DFT results

According to r2SCAN meta-GGA, CsRbHfWB2O9 (space group P2_1, no. 4) has a modulus of elasticity in shear of 19 GPa and a Young's modulus of 46 GPa.

According to rev-vdW-DF2, WSiP3 (space group R-3m, no. 166) has a modulus of elasticity in shear of 42.3 GPa and a Young's modulus of 104 GPa.

At the r2SCAN+U level, Sr2WO5 (space group P2_12_12_1, no. 19) shows a modulus of elasticity in shear of 51.4 GPa and a Young's modulus of 130 GPa.

At the r2SCAN+rVV10 level, CuGa2AsS2 (space group I-4m2, no. 119) shows a modulus of elasticity in shear of 41 GPa and a Young's modulus of 105 GPa.

According to r2SCAN+rVV10, Y2AsTe (space group R-3m, no. 166) has a modulus of elasticity in shear of 47 GPa and a Young's modulus of 118 GPa.

According to r2SCAN+U, LiCu3Hf2O6 (space group P6_3/mcm, no. 193) has a modulus of elasticity in shear of 36 GPa and a Young's modulus of 96 GPa.

According to r2SCAN meta-GGA, TiPd5Au2 (space group P4/mmm, no. 123) has a modulus of elasticity in shear of 56 GPa and a Young's modulus of 152 GPa.

According to r2SCAN meta-GGA, Sc14Ni3Ga3 (space group P4_2/nmc, no. 137) has a modulus of elasticity in shear of 42 GPa and a Young's modulus of 107 GPa.